Simulation summary

bare TiN(100) versus amorphous Si3N4 with 4.3 NH2 and 4.3 NH per nm², initial uptake of RuO4 after the inhibitor ethanol (100 Pa; a full layer wherever it stays), precursor at 10 Pa | transition-state theory on optB88-vdW//r2SCAN+rVV10 (no better than guessing on published processes) (remark: r2SCAN+rVV10 missed its lab check on sticking probabilities; first steps on ideal surfaces, not a film's selectivity; one patch of a glass that a learned potential made; the limits are for a further step that takes 1 s or no time; the slab has a lower form; this approach missed its lab check on selectivity; uptake on Si3N4 is rough; uptake on TiN(100) is rough) | lower limit of log10(uptake rate on TiN(100) / uptake rate on Si3N4) at 350 °C 6.7 | upper limit of the common logarithm of the ratio of the uptake rate on the (100) surface of TiN to that on Si3N4 at 350 °C 8.4
oxygen vacancy in amorphous In–Ga–Zn–O (In:Ga:Zn = 3:1:2), sample-averaged, EF = CBM, ½O2 reference | DD-PBE0 (remark: a learned potential made the glass; not checked against measurements) | formation energy of the most favorable site in the +2 charge state 2.19 eV | formation energy of the most favorable site in the 0 charge state 2.37 eV
α-cristobalite SiO2(101) slab bearing 4.9 single silanols (≡Si-OH) per square nanometer of surface, band of the Si-O stretch of OH bonded to Si (mixed with the bend of OH bonded to Si; motion of the slab's own bonds; the lower in wavenumber of 2 such; 7 modes per cell), lateral cell size 1.6 nm² | rev-vdW-DF2 (remark: such values missed their lab check in r2SCAN+rVV10) | intensity-weighted mean harmonic frequency 863 cm^-1
gas-phase reaction AsH2(NEtMe) → AsH2(NHMe) + C2H4 | r2SCAN-D4//PBE0-D3(BJ) (remark: not checked against measurements) | molar enthalpy of reaction, Δ_rH_m, at 298 K 82.4 kJ mol⁻¹